{"formula": "GdBi2O4Cl", "sg": "P4/mmm, tetragonal", "xc": "DFT (r2SCAN)", "gadolinium 5d occupation number per atom": 1.1, "occupied Gd 5d band centre relative to the VBM [eV]": -2.83, "gadolinium 4f occupation number per atom": 7.1, "occupied Gd 4f band centre relative to the VBM [eV]": -2.25, "bismuth 6s occupation number per atom": 1.7, "occupied Bi 6s band centre relative to the VBM [eV]": -8.22}
{"formula": "BaCuAsS3", "sg": "Pbam", "xc": "DFT (r2SCAN)", "barium 5p occupation number per atom": 6.0, "occupied Ba 5p band centre relative to the VBM [eV]": -12.75, "copper 3d occupation number per atom": 9.8, "occupied Cu 3d band centre relative to the VBM [eV]": -1.55, "arsenic 4s occupation number per atom": 1.8, "occupied As 4s band centre relative to the VBM [eV]": -10.88}
{"formula": "Ba3Ga2SnGe", "sg": "Imm2, orthorhombic", "xc": "DFT (r2SCAN)", "tin 5s occupation number per atom": 1.5, "Sn 5s-band center vs. E_F (occupied states) [eV]": -7.11, "tin 5p occupation number per atom": 3.6, "Sn 5p-band center vs. E_F (occupied states) [eV]": -1.76, "germanium 4s occupation number per atom": 1.5, "Ge 4s-band center vs. E_F (occupied states) [eV]": -7.98}
{"formula": "Y2Pt8B", "sg": "Amm2, orthorhombic", "xc": "DFT (r2SCAN)", "yttrium 4d occupation number per atom": 1.9, "Y 4d-band center vs. E_F (occupied states) [eV]": -3.28, "platinum 5d occupation number per atom": 8.9, "Pt 5d-band center vs. E_F (occupied states) [eV]": -3.45, "boron 2p occupation number per atom": 2.5, "B 2p-band center vs. E_F (occupied states) [eV]": -4.49}
{"formula": "La6RhSb2", "sg": "P-62m, hexagonal", "xc": "r2SCAN+rVV10", "lanthanum 5d occupation number per atom": 2.2, "La 5d-band center vs. E_F (occupied states) [eV]": -1.62, "lanthanum 4f occupation number per atom": 0.1, "La 4f-band center vs. E_F (occupied states) [eV]": -1.42, "rhodium 4d occupation number per atom": 8.3, "Rh 4d-band center vs. E_F (occupied states) [eV]": -2.54}
{"formula": "AcCr4Am3O12", "sg": "Pm", "xc": "r2SCAN+U", "americium 6d occupation number per atom": 1.1, "occupied Am 6d band centre relative to the VBM [eV]": -4.66, "americium 5f occupation number per atom": 6.2, "occupied Am 5f band centre relative to the VBM [eV]": -0.86, "oxygen 2p occupation number per atom": 4.9, "occupied O 2p band centre relative to the VBM [eV]": -4.19}
{"formula": "Cu3Ag", "sg": "Pmmm, orthorhombic", "xc": "DFT (r2SCAN)", "copper 3d occupation number per atom": 9.8, "Cu 3d-band center vs. E_F (occupied states) [eV]": -2.82, "silver 4d occupation number per atom": 9.8, "Ag 4d-band center vs. E_F (occupied states) [eV]": -5.25}
{"formula": "C20H14O2S2", "sg": "C2/c, monoclinic", "xc": "r2SCAN+rVV10", "sulfur 3p occupation number per atom": 3.6, "occupied S 3p band centre relative to the VBM [eV]": -3.91}
{"formula": "Tl2CaPaTe4", "sg": "P2/m, monoclinic", "xc": "r2SCAN+rVV10", "tellurium 5s occupation number per atom": 1.7, "occupied Te 5s band centre relative to the VBM [eV]": -11.38, "tellurium 5p occupation number per atom": 4.6, "occupied Te 5p band centre relative to the VBM [eV]": -2.86}
{"formula": "CaVOSe2", "sg": "C2/m", "xc": "DFT (r2SCAN)", "vanadium 3d occupation number per atom": 3.4, "V 3d-band center vs. E_F (occupied states) [eV]": -2.38, "oxygen 2p occupation number per atom": 5.1, "O 2p-band center vs. E_F (occupied states) [eV]": -4.08, "selenium 4p occupation number per atom": 4.7, "Se 4p-band center vs. E_F (occupied states) [eV]": -2.64}
{"formula": "Cu2GeO3", "sg": "Cc, monoclinic", "xc": "DFT (r2SCAN)", "copper 3d occupation number per atom": 9.7, "occupied Cu 3d band centre relative to the VBM [eV]": -1.35, "germanium 4s occupation number per atom": 0.6, "occupied Ge 4s band centre relative to the VBM [eV]": -10.09, "germanium 4p occupation number per atom": 1.0, "occupied Ge 4p band centre relative to the VBM [eV]": -7.04}
{"formula": "NaTlAg2Cl6", "sg": "R3", "xc": "r2SCAN+rVV10", "thallium 6s occupation number per atom": 1.1, "occupied Tl 6s band centre relative to the VBM [eV]": -6.94, "thallium 6p occupation number per atom": 1.3, "silver 4d occupation number per atom": 9.9, "occupied Ag 4d band centre relative to the VBM [eV]": -1.77, "chlorine 3p occupation number per atom": 5.5}
{"formula": "VCrRuAl", "sg": "F-43m, cubic", "xc": "DFT (r2SCAN)", "vanadium 3d occupation number per atom": 3.8, "V 3d-band center vs. E_F (occupied states) [eV]": -2.34, "chromium 3d occupation number per atom": 5.1, "Cr 3d-band center vs. E_F (occupied states) [eV]": -2.41, "ruthenium 4d occupation number per atom": 7.4, "Ru 4d-band center vs. E_F (occupied states) [eV]": -3.10}
{"formula": "Sc3Cu2Al7", "sg": "R-3m, rhombohedral", "xc": "DFT (r2SCAN)", "scandium 3d occupation number per atom": 1.9, "Sc 3d-band center vs. E_F (occupied states) [eV]": -1.54, "copper 3d occupation number per atom": 9.7, "Cu 3d-band center vs. E_F (occupied states) [eV]": -3.99, "aluminum 3p occupation number per atom": 2.5, "Al 3p-band center vs. E_F (occupied states) [eV]": -3.60}
{"formula": "C5H8N6OS2", "sg": "P-1", "xc": "r2SCAN+rVV10", "nitrogen 2p occupation number per atom": 3.7, "occupied N 2p band centre relative to the VBM [eV]": -5.46, "sulfur 3p occupation number per atom": 3.8, "occupied S 3p band centre relative to the VBM [eV]": -2.54}
{"formula": "SrMgCo2Ge2", "sg": "P-3m1, trigonal", "xc": "DFT (r2SCAN)", "cobalt 3d occupation number per atom": 8.0, "Co 3d-band center vs. E_F (occupied states) [eV]": -2.09, "germanium 4s occupation number per atom": 1.6, "Ge 4s-band center vs. E_F (occupied states) [eV]": -8.91, "germanium 4p occupation number per atom": 3.6, "Ge 4p-band center vs. E_F (occupied states) [eV]": -3.01}
{"formula": "NiNb3S6", "sg": "P6322", "xc": "DFT (r2SCAN)", "nickel 3d occupation number per atom": 8.5, "Ni 3d-band center vs. E_F (occupied states) [eV]": -2.84, "niobium 4d occupation number per atom": 4.1, "sulfur 3p occupation number per atom": 4.5, "S 3p-band center vs. E_F (occupied states) [eV]": -3.86}
{"formula": "YSb2", "sg": "Pnma", "xc": "r2SCAN+rVV10", "yttrium 4d occupation number per atom": 2.2, "Y 4d-band center vs. E_F (occupied states) [eV]": -2.44, "antimony 5s occupation number per atom": 1.6, "Sb 5s-band center vs. E_F (occupied states) [eV]": -9.17, "antimony 5p occupation number per atom": 3.5, "Sb 5p-band center vs. E_F (occupied states) [eV]": -2.60}
{"formula": "Y2PdTe3", "sg": "Pnma, orthorhombic", "xc": "r2SCAN+rVV10", "yttrium 4d occupation number per atom": 1.9, "palladium 4d occupation number per atom": 9.4, "occupied Pd 4d band centre relative to the VBM [eV]": -3.07, "tellurium 5s occupation number per atom": 1.7, "occupied Te 5s band centre relative to the VBM [eV]": -11.74, "tellurium 5p occupation number per atom": 4.5}
{"formula": "YRuIr2B", "sg": "P4/mmm", "xc": "DFT (r2SCAN)", "yttrium 4d occupation number per atom": 2.1, "Y 4d-band center vs. E_F (occupied states) [eV]": -2.81, "ruthenium 4d occupation number per atom": 7.3, "Ru 4d-band center vs. E_F (occupied states) [eV]": -2.20, "iridium 5d occupation number per atom": 7.9, "Ir 5d-band center vs. E_F (occupied states) [eV]": -3.16}
{"formula": "C12H10N2S2Sn", "sg": "P-1, triclinic", "xc": "r2SCAN+rVV10", "nitrogen 2p occupation number per atom": 3.7, "occupied N 2p band centre relative to the VBM [eV]": -3.76, "hydrogen 1s occupation number per atom": 0.7, "occupied H 1s band centre relative to the VBM [eV]": -5.67, "tin 5s occupation number per atom": 1.1, "occupied Sn 5s band centre relative to the VBM [eV]": -7.08}
{"formula": "Ra3MnSn2O9", "sg": "P-3m1, trigonal", "xc": "r2SCAN+U", "oxygen 2p occupation number per atom": 5.2, "occupied O 2p band centre relative to the VBM [eV]": -1.72}
{"formula": "ScTi2PtN", "sg": "I4/mcm", "xc": "DFT (r2SCAN)", "scandium 3d occupation number per atom": 1.8, "Sc 3d-band center vs. E_F (occupied states) [eV]": -2.79, "titanium 3d occupation number per atom": 2.7, "Ti 3d-band center vs. E_F (occupied states) [eV]": -2.29, "platinum 5d occupation number per atom": 8.9, "Pt 5d-band center vs. E_F (occupied states) [eV]": -3.98}
{"formula": "EuAg4In8", "sg": "I4/mmm, tetragonal", "xc": "DFT (r2SCAN)", "indium 5s occupation number per atom": 1.2, "In 5s-band center vs. E_F (occupied states) [eV]": -5.56, "indium 5p occupation number per atom": 2.1, "In 5p-band center vs. E_F (occupied states) [eV]": -3.54}